| formula | case | method | remark | intrinsic coercive field from max. dE/dP along the path, forward switching [MV/cm] | intrinsic coercive field from the maximum slope of the switching path, backward [MV/cm] |
|---|---|---|---|---|---|
| Sc,Cl-codoped polar orthorhombic Hf₀.₅Zr₀.₅O₂ (Pca2₁) with Sc on 6.25% of cation sites and Cl on 3.12% of anion sites | stress-free, one Hf₁₅Zr₁₅Sc₂O₆₂Cl₂ SQS, homogeneous ferroelectric reversal, oxygen shifting across the cation planes via the Pbcm phase | r2SCAN+rVV10 | this method missed its lab check; real films switch at far lower fields | 13.9 | 13.5 |
| wurtzite-phase Zn₀.₆₇Mg₀.₃₃O in which sulfur occupies 8.33% of the anion positions | fully relaxed, one Zn₃₂Mg₁₆O₄₄S₄ SQS, uniform switching through the layered hexagonal (P6_3/mmc) structure | r2SCAN meta-GGA | the same calculation in r2SCAN+rVV10 missed its lab check; real films switch at far lower fields | 16.3 | 15.4 |